| compound | space group | functional | volume [Å³ per atom] |
|---|---|---|---|
| tetragonal Ge1 O6 Ti1 V1 | P-42<sub>1</sub>m | r2SCAN+U | 10 |
| hexagonal rubidium magnesium hydride | P6<sub>3</sub>/mmc | r2SCAN | 17 |